First-principles data

Task: estimate the PET-OMat-S (machine-learned potential) result for the (101) BaZnSe2 surface (P4_2/m, no. 84) (4.3 Å thick film).
Answer: surface energy 0.28 J/m²

Q: What does PET-OMat-S (machine-learned potential) give for HfIr5Al4 (P4/mmm, no. 123)?
A: The lowest optical phonon at the zone centre (negative if imaginary) is 47.61 cm⁻¹.

Q: What does OFR2 give for cadmium substituting for gold (CdAu) in Sr2AuGe3 (Fmmm, no. 69) (substitution level 1/4)?
A: The density of states within about 0.4 eV of the Fermi level is 0.267 states/eV per atom.

Q: What does DFT-LDA give for BaSr4Zn (P4/mmm, no. 123)?
A: The density of states within about 0.2 eV of the Fermi level is 1.032 states/eV per atom, the elastic constant C11 is 46.78 GPa, the elastic constant C12 is 6.99 GPa, the elastic constant C13 is 18.84 GPa, the elastic constant C33 is 28.32 GPa and the elastic constant C44 is 16.27 GPa.

Task: estimate the HSE06+D3(BJ) result for a two-dimensional crystal of Bi5SbSe3Te6 (Cm, no. 8) (layer number N = 1).
Answer: calculated band gap 1.22 eV

Q: What does HSE06 hybrid DFT give for cadmium substituting for antimony (CdSb) in a sheet of Cu2Sb2S5 (substitution level 1/8) (remark: doubtful: the cells may differ in a second way, such as a distortion that only some of them made, so their differences needn't come from the stated change)?
A: The density of states within about 0.4 eV of the Fermi level is 0.262 states/eV per atom.

Task: estimate the DFT (PBEsol) result for ordered FrBr0.4I0.6 (C2/m, no. 12).
Answer: calculated smallest direct gap 3.491 eV

Task: estimate the HSE06 hybrid DFT result for Ta substituting for Ti (site 2 of 3) in MgTi5Ni6 (C2/m) (1 in 10).
Answer: substitution energy 0.61 eV

Task: estimate the SevenNet-l3i5 (machine-learned potential) result for the (110) Mg3PdIn surface (C2/m, no. 12) (8.3 Å thick film).
Answer: surface energy 0.57 J/m²

Task: estimate the BLYP result for a neutral tantalum-site vacancy (VTa) (next to 12 Cr, 3 Ga and 1 Ta) in Ta3Cr8Ga (P3m1, no. 156) (supercell size: 36 atoms).
Answer: density of states within about 0.4 eV of the Fermi level 0.981 states/eV per atom

Q: What does PET-OMat-S (machine-learned potential) give for K2CdGeSe2S2 (C2, no. 5)?
A: The transverse speed of sound in a polycrystal is 1.697 km/s and the elastic Debye temperature is 186.5 K.

Q: What does HSE06 hybrid DFT give for GaAl2P3 (Cmc2_1, no. 36)?
A: The calculated smallest direct gap is 2.588 eV.